DFT results

compound, system, functional, remark, result
amorphous AlOF, "reaction Al(py)2* + 3 F* → Al vacancy + AlF3(py)2(g) (py = pyridine) at a top Al atom (originally bonded to 4 F and 2 O), in a rebuilt form of the surface, 1.39 nm² cell", ωB97M-V//r2SCAN+rVV10, not checked against measurements; a state may be metastable; crowded by its periodic images; one site of one small amorphous model, energy to desorb the etch product 3.38 eV
a-Si3N4 surface bearing 4.3 NH2 groups and 4.3 NH groups per nm², "reaction Mo(CO)6 → MoC6O6(NH2)* (in which the surface's Si-N bond parts, with what it took from the surface in brackets) at a full inhibitor layer of trichloro(propyl)silane (bound by Si(nPr)Cl3 + H* → SiC3H7Cl2* + HCl; 2.6 per nm²), 1.16 nm² supercell, gas pressure 10 Pa", transition-state theory on ωB97M-V//r2SCAN+rVV10, "not checked against measurements; a higher saddle may lie on the way; an unconfirmed saddle; its edge-sharing tetrahedra may be unusually reactive; one patch of a glass that a learned potential made; the product can fall back, so it assumes a further step that takes 1 s; the slab has a lower form; with estimated vibrations", "log10 of the site-normalized net reaction rate in s⁻¹ at 150 °C, with competing channels neglected -33.8; log10 of the site-normalized net reaction rate in s⁻¹ at 250 °C, with competing channels neglected -27.6; log10 of the site-normalized net reaction rate in s⁻¹ at 350 °C, with competing channels neglected -24.9"
gaseous WF4Cl2⁻, "doublet, anion of: dichlorotetrafluorotungsten", ωB97X-D3(BJ), -, Hirshfeld charge on W 0.61 e; Hirshfeld q_min(F) -0.28 e; most positive stockholder (Hirshfeld) charge of any F atom -0.22 e; Hirshfeld atomic charge of each Cl -0.31 e; Hirshfeld spin on W 0.77; lowest Hirshfeld atomic spin density among the F atoms 0.00
InGaZnO4 quenched into the amorphous state at 270 K ps⁻¹, "In atom (neighbours O at 2.02, 2.04, 2.24, 2.26 and 2.37 Å; nearest metal Ga at 2.91 Å; 2.26 Å from the defect) at an O vacancy (charge +1; the missing O was bonded to 2 In and 2 Zn; nearest metals Zn at 1.9 Å, In at 2.2 Å, In at 2.3 Å, Zn at 2.5 Å and Zn at 3.2 Å)", HSE06 on r2SCAN geometries, not checked against measurements; a learned potential made the glass; this method's Ga and In couplings were 30 to 70% too small in two measured radicals; the isotropic part lacks core polarization; this form is never the stable one in HSE06, Fermi contact term for ¹¹⁵In 320 MHz; smallest-magnitude principal value of the ¹¹⁵In hyperfine tensor 301 MHz; second-strongest principal hyperfine coupling to the indium-115 nucleus 303 MHz; strongest principal hyperfine coupling to the indium-115 nucleus 356 MHz
"HfO2 with the monoclinic P21/c structure, Ca acceptors on 6.25% of the cation sublattice, O-site vacancies (3.12%) providing charge compensation", "Hf30Ca2O62 SQS supercell, one configuration, matched to the polar phase's (001) plane at +2% biaxial strain, own lowest-energy orientation", r2SCAN+rVV10, not checked against measurements, pseudocubic short-axis length 5.123 Å; intermediate pseudocubic lattice constant 5.136 Å; maximum pseudocubic lattice parameter 5.346 Å
polar Pca2₁ phase of Hf0.5Zr0.5O2 with 6.25 cat.% Al and 6.25 cat.% Ta, "unstressed, a single quasi-random Hf14Zr14Al2Ta2O64 supercell, uniform P reversal in which polar and spacer layers trade places", LDA, not checked against measurements, "energy of the polarization-reversed state with respect to the starting state, for a fixed dopant arrangement 9.5 meV per formula unit; half of the polarisation reversal 2P_s along the c-axis 52.3 μC/cm2"
Ti at the (11-23)[1-100] symmetric tilt grain boundary of hcp Ru, 1 solute atom per 0.83 nm², RPBE, the same calculation in r2SCAN missed its lab check, energy change on moving the solute from a substitutional site in bulk Ru to the most stable segregation site -0.79 eV
gas-phase reaction BiMe2(OEt) → BiMe2 + OEt, -, r2SCAN-D4//PBE0-D3(BJ), not checked against measurements, BDE_298 233.4 kJ mol⁻¹
"In-Nb co-doped m-HfO2 (P21/c), 12.5 cat% In and 12.5 cat% Nb", "σ = 0, single SQS configuration, Hf24In4Nb4O64", LDA, not checked against measurements, calculated bandgap (counting any defect levels) 2.89 eV
amorphous HfO2 with 6.7 OH groups/nm², "O atom (bonded to Mo) of intact adsorbed MoOCl4, coverage = 0.84/nm2", r2SCAN ΔSCF on r2SCAN+rVV10 geometries, "its lab check passed, but had no case like this; one small patch, and a learned potential made the glass; at best metastable, as a reacted form is lower; a bond of the surface opens; less sure, as electrons probably drifted into a level that the hole pulls down", "O 1s binding energy (referenced to the vacuum level of the adsorbate-free surface, calibrated to one measured line) 536.28 eV; O 1s core-level shift with respect to the substrate line 1.93 eV; final-state relaxation term in BE(O 1s) − BE(substrate O 1s) -0.63 eV"
"freestanding ZrO2 membrane with (-111) faces and 3 cation layers, derived from the monoclinic P21/c polymorph", H2O uptake: 4 per 44 Å² per face, r2SCAN+rVV10, not checked against measurements; some molecules are loosely bound and turn easily; sensitive to the arrangement of H, ECoN in cation layer 1 (numbered from the side with the higher vacuum level) 6.7; ECoN in cation layer 2 (numbered from the side with the higher vacuum level) 6.8; ECoN in cation layer 3 (numbered from the side with the higher vacuum level) 6.7
substitutional Pt on the W site in amorphous W2N, site-averaged, r²SCAN, not checked against measurements; a learned potential made the glass; some hops end in hardly any well; some hops differ from the host atom's; sites were chosen for an easy hop of the host's atom, relative activation energy for vacancy hopping vs W (barrier difference less binding) -0.58 eV